Calculated properties

amorphous SiO2 with 4.1×10¹⁴ OH/cm², pivalic acid adsorbed, lateral cell area 1.45 nm², under 10 Pa of gas / transition-state theory on optB88-vdW//r2SCAN+rVV10 (remark: not checked against measurements; one patch of a glass that a learned potential made; the slab has a lower form) / base-10 logarithm of the equilibrium fractional coverage of the intact adsorbate at 250 °C, without reactions: -1.1
W(110) (clean surface), HfCl4 adsorbed on a full inhibitor layer of trimethoxy(propyl)silane (bound by Si(nPr)(OMe)3 → SiC5H13O2* + CH2O* + ½ H2; 2.0 per nm²), less one molecule per cell,, lateral cell area 1.48 nm², under 10 Pa of gas / transition-state theory on optB88-vdW//r2SCAN+rVV10 (remark: not checked against measurements; the reference layer relaxed to a lower form; with estimated vibrations) / base-10 logarithm of the equilibrium fractional coverage of the intact adsorbate at 250 °C, without reactions: 0.0
bare Ru(0001), triethylaluminium adsorbed on a full inhibitor layer of (dimethylamino)trimethylsilane (bound by SiMe3(NMe2) → SiC5H14N* + ½ H2; 1.9 per nm²), 1.57 nm² cell, gas at 10 Pa / transition-state theory on r2SCAN+rVV10 (remark: not checked against measurements; the inhibitors move aside, over an unknown barrier; with estimated vibrations) / base-10 logarithm of the equilibrium fractional coverage of the intact adsorbate at 250 °C, without reactions: -6.6
non-crystalline Si3N4 with 4.3 surface NH2 and 4.3 surface NH per square nanometer, bis(ethylcyclopentadienyl)ruthenium adsorbed on a full inhibitor layer of pivalic acid (bound by tBuCOOH + NH2* → C5H9O2* + NH3; 3.4 per nm²), less one molecule per cell,, lateral cell area 1.16 nm², under 10 Pa of gas / transition-state theory on r2SCAN+rVV10 (remark: not checked against measurements; one patch of a glass that a learned potential made; the slab has a lower form; with estimated vibrations) / base-10 logarithm of the equilibrium fractional coverage of the intact adsorbate at 250 °C, without reactions: -7.1
amorphous TiO2 with 4.1×10¹⁴ OH/cm², tetrakis(dimethylamido)titanium adsorbed, lateral cell area 1.46 nm², under 10 Pa of gas / transition-state theory on rev-vdW-DF2//r2SCAN+rVV10 (remark: not checked against measurements; one patch of a glass that a learned potential made) / base-10 logarithm of the equilibrium fractional coverage of the intact adsorbate at 250 °C, without reactions: -7.7
bare Mo(110), bis(ethylcyclopentadienyl)ruthenium adsorbed on a full inhibitor layer of trimethoxy(propyl)silane (bound by Si(nPr)(OMe)3 → SiC5H13O2* + CH2O* + ½ H2; 2.0 per nm²), 1.54 nm² cell, gas at 10 Pa / transition-state theory on r2SCAN+rVV10 (remark: not checked against measurements; with estimated vibrations) / base-10 logarithm of the equilibrium fractional coverage of the intact adsorbate at 250 °C, without reactions: -7.6
amorphous HfO2 with 6.7 OH per nm², tetrakis(dimethylamido)hafnium adsorbed on a full inhibitor layer of hexamethyldisilazane (bound by SiMe3(NHSiMe3) + H* → SiC3H9* + SiC3H11N; 2.5 per nm²), 1.19 nm² cell, gas at 10 Pa / transition-state theory on ωB97M-V//r2SCAN+rVV10 (remark: not checked against measurements; one patch of a glass that a learned potential made; with estimated vibrations) / base-10 logarithm of the equilibrium fractional coverage of the intact adsorbate at 250 °C, without reactions: -7.3
amorphous Ta2O5 with 4.7×10¹⁴ OH/cm², tricarbonyl(trimethylenemethane)ruthenium adsorbed on a full inhibitor layer of ethanol (bound by EtOH + OH* → C2H5O* + H2O; 4.7 per nm²), lateral cell area 1.27 nm², under 10 Pa of gas / transition-state theory on r2SCAN+rVV10 (remark: not checked against measurements; one patch of a glass that a learned potential made; the slab has a lower form; with estimated vibrations) / base-10 logarithm of the equilibrium fractional coverage of the intact adsorbate at 250 °C, without reactions: -9.4
bare TiN(100), (1-ethyl-1,4-cyclohexadiene)(ethylbenzene)ruthenium adsorbed on a full inhibitor layer of butanethiol (bound by BuSH → C4H9S* + ½ H2; 5.6 per nm²), less one molecule per cell,, 1.78 nm² cell, gas at 10 Pa / transition-state theory on r2SCAN+rVV10 (remark: not checked against measurements; the reference layer relaxed to a lower form; with estimated vibrations) / base-10 logarithm of the equilibrium fractional coverage of the intact adsorbate at 250 °C, without reactions: -10.0
amorphous Al2O3 with 7.2×10¹⁴ OH/cm², tricarbonyl(trimethylenemethane)ruthenium adsorbed on a full inhibitor layer of acetic acid (bound by AcOH + OH* → C2H3O2* + H2O; 5.4 per nm²), lateral cell area 1.11 nm², under 10 Pa of gas / transition-state theory on r2SCAN+rVV10 (remark: not checked against measurements; one patch of a glass that a learned potential made; the reference layer relaxed to a lower form; the slab has a lower form; with estimated vibrations) / base-10 logarithm of the equilibrium fractional coverage of the intact adsorbate at 250 °C, without reactions: -9.2
H-terminated Si(110) (one H per top-layer Si atom), SiHCl3 adsorbed, lateral cell area 1.25 nm², under 10 Pa of gas / transition-state theory on optB88-vdW//r2SCAN+rVV10 (remark: not checked against measurements) / base-10 logarithm of the equilibrium fractional coverage of the intact adsorbate at 250 °C, without reactions: -8.6
Cu2O(100) with 5.6 bridging OH per nm² (a model of copper's native oxide), tricarbonyl(trimethylenemethane)ruthenium adsorbed on a full inhibitor layer of aniline (bound by aniline + OH* → C6H6N* + H2O; 4.2 per nm²), less one molecule per cell,, 1.43 nm² cell, gas at 10 Pa / transition-state theory on optB88-vdW//r2SCAN+rVV10 (remark: not checked against measurements; with estimated vibrations) / base-10 logarithm of the equilibrium fractional coverage of the intact adsorbate at 250 °C, without reactions: -6.4
Cu(111) (clean surface), bis(ethylcyclopentadienyl)ruthenium adsorbed on a full inhibitor layer of benzotriazole (bound by benzotriazole → C6H4N3* + ½ H2; 4.7 per nm²), lateral cell area 1.48 nm², under 10 Pa of gas / transition-state theory on r2SCAN+rVV10 (remark: not checked against measurements; with estimated vibrations) / base-10 logarithm of the equilibrium fractional coverage of the intact adsorbate at 250 °C, without reactions: -9.3
bare TiSi2(001) in the C54 phase, MoCl5 adsorbed on a full inhibitor layer of (dimethylamino)trimethylsilane (bound by SiMe3(NMe2) → SiC3H9* + C2H6N*; 1.3 per nm²), lateral cell area 1.57 nm², under 10 Pa of gas / transition-state theory on r2SCAN+rVV10 (remark: not checked against measurements; the slab has a lower form; with estimated vibrations) / base-10 logarithm of the equilibrium fractional coverage of the intact adsorbate at 400 °C, without reactions: 0.0
bare Pt(111), RuO4 adsorbed, 1.07 nm² cell, gas at 10 Pa / transition-state theory on optB88-vdW//r2SCAN+rVV10 (remark: not checked against measurements; a structure isn't fully relaxed; its electronic state is in doubt) / base-10 logarithm of the equilibrium fractional coverage of the intact adsorbate at 250 °C, without reactions: 0.0
AlN(0001) with 0.75 ML NH2 + 0.25 ML NH3 on the surface Al atoms, (dimethylamino)trimethylsilane adsorbed, lateral cell area 1.00 nm², under 10 Pa of gas / transition-state theory on optB88-vdW//r2SCAN+rVV10 (remark: not checked against measurements; the polar slab has an unscreened field) / base-10 logarithm of the equilibrium fractional coverage of the intact adsorbate at 250 °C, without reactions: -6.8